Simulation summary

beta-Ga2O3 (C2/m, #12), Cr atom occupying a Ga lattice site (Cr_Ga), ground-state configuration in each charge state by DD-r2SCAN (remark: not checked against measurements) -> relaxation volume at charge +2, Fermi level at the top of the valence band 1.1 Å^3, defect relaxation volume in charge state +2 at E_F = E_CBM 15.4 Å^3
decomposition of surface-bound BH3 to surface-bound BH2 and H on Mo(110) with 5.3 coadsorbed Cl atoms per nm², cell cross-section 1.12 nm^2 by harmonic transition-state theory on rev-vdW-DF2 (remark: this method missed its lab check on clean surfaces' barriers) -> log10 of the rate constant of the forward reaction in s⁻¹ at 200 °C 11.1, log10 of the rate constant of the forward reaction in s⁻¹ at 300 °C 11.6, log10 of the rate constant of the forward reaction in s⁻¹ at 400 °C 11.9
Sc_Al–Sc_Al pair at the 180° (10-10) domain wall in wurtzite AlN, IDB* inversion domain boundary, zigzag, net defect charge 0e, x, y, z = (0.333, 0.667, 0) and (-0.667, -0.333, 0) in the nonpolar parent phase, one defect in every 185 Å² of boundary by r2SCAN+rVV10 -> minimum Sc bond length at the lowest-energy domain-wall site 2.02 Å, net Bader charge of Sc at its preferred position at the wall 1.87 e, min. Sc bond length (preferred domain) 2.02 Å, Bader charge of Sc in its preferred domain 1.87 e
H-covered (0001) surface of AlN, reaction GeH4(g) + H* → GeH3* + H2(g) (exchange with a surface group; the molecule's H atom bonds to the surface group's H atom, and the rest of the molecule stays on the surface) at a surface Al atom, H on 3 of every 4 surface atoms, 1.00 nm² slab cell by rev-vdW-DF2//r2SCAN+rVV10 (remark: not checked against measurements) -> activation energy from the adsorbed state 0.94 eV, relative energy of the transition state (zero = separated reactants) 0.05 eV, reverse barrier height with respect to the products in their adsorbed state 1.16 eV